Within HSE06, K3Ir2O6 in R-3 is found to have a calculated energy gap between occupied and unoccupied states of 0.549 eV.

Y incorporated on the Zr sublattice (Y_Zr) (site 1 of 2) in ordered Hf0.25Zr0.75O2 in P-4m2 (doped with 16.7% yttrium) was studied in PBEsol, where its calculated widest band gap in the vicinity of the Fermi level equals 4.159 eV and its calculated energy gap between occupied and unoccupied states equals 0.000 eV.

Within PBEsol, a slab cut parallel to the (10-10) plane of Zr3C2N (~8 Å slab cut parallel to the {211} planes of the cubic parent structure) is found to have a density of states within about 0.2 eV of the Fermi energy of 0.612 states/eV per atom.

Within HISS, the (11-20) face of LaIrGe in P63/mmc (film thickness 4.3 Å) (remark: doubtful) is found to have an electron work function of 3.30 eV.

Cu2CdGeSe4 in Pmn21 was studied in PET-OMat-S (machine-learned potential), where its V/N equals 23.9 Å³ per atom.

Within PBEsol, Cd4ZnSe2Te3 in Imm2 is found to have a calculated direct band gap of 0.491 eV.

The (101) surface of Zr3Ti2Ag in P4/mmm (11.9 Å film) was studied in r2SCAN, where its density of states within about 0.2 eV of the Fermi energy equals 1.013 states/eV per atom.

Within HSE06, Au4Ag2CdSn2 in Cm is found to have a ΔHf of -0.07 eV per atom.

Vanadium incorporated on the Ge sublattice (site 2 of 2) in ordered Sn0.25Ge0.75O2 in C2/m (sublattice concentration 1/9) was studied in LDA (remark: doubtful: it includes the strain energy of another functional's geometry), where its substitution energy equals -1.90 eV.

MgTi4InN2 in P-6m2 was studied in SevenNet-0 (machine-learned potential), where its lowest ω_opt(Γ) (< 0 if imaginary) equals 56.89 cm⁻¹.

CuSnBiTe3 in P21/m was studied in PBEsol, where its V/N equals 29.4 Å³ per atom.

MnZn2N3 in Cmc21 was studied in HSE03 (remark: not the ground state), where its maximum site-projected spin moment equals 1.975 μB.

Within MACE-MPA-0 (machine-learned potential), P incorporated on the Te sublattice (P_Te) in Cs2PbTe2 in C2/c (sublattice concentration 1/12) is found to have a substitution energy of 1.69 eV.

Within HLE17, Ge substituting for P (site 1 of 2) in MgSb2P2O10 in P1 (1 in 6) is found to have a total magnetic moment per cell of 1.018 μB and a maximum site-projected spin moment of 0.267 μB.

NaPSe3 in C2/m was studied in TASK, where its direction-averaged hole mass mh (harmonic mean) equals 0.855 m_e.

Within HSE06, Pb4Cd3S5Te2 in Cm is found to have a ΔHf of -0.51 eV per atom.

The (100) face of LaPtPdAl2 in P4/nmm (film thickness 4.4 Å) was studied in HSE12s (remark: doubtful: it includes the strain energy of another functional's geometry), where its surface formation energy equals 1.27 J/m2.

TiTa2Ru5Al2 in P4/mmm was studied in r2SCAN+rVV10, where its density of states within about 0.4 eV of the Fermi energy equals 0.367 states/eV per atom.

Within vdW-DF2, ScCuIn in P-62m is found to have a density of states within about 0.2 eV of the Fermi energy of 0.489 states/eV per atom.

Within optPBE-vdW, the (100) face of NpCuPO in P4/nmm (film thickness 5.6 Å) (remark: doubtful: it includes the strain energy of another functional's geometry) is found to have a surface formation energy of 1.54 J/m2.

Within r2SCAN+SOC, a neutral Hf monovacancy (V_Hf) (8-fold site) in Hf4MoPd3 in P4/mmm (32-atom supercell) is found to have a density of states within about 0.4 eV of the Fermi energy of 0.751 states/eV per atom.

The (010) face of Ca5LaN4 in C2/m (film thickness 5.4 Å) was studied in PBEsol, where its electron work function equals 2.35 eV.

A neutral Ti-on-Hf antisite in a sheet of HfTiSSe3 (36-atom cell) was studied in r2SCAN, where its thickness t measured between outermost atomic centres equals 3.147 Å, its mean radial displacement of the defect's first coordination shell (positive outward) equals -0.082 Å and its maximum host-atom displacement equals 0.090 Å.

The (100) face of MoCoNi2Si5 in I-4m2 (film thickness 3.8 Å) was studied in HSE06, where its electron work function equals 4.55 eV.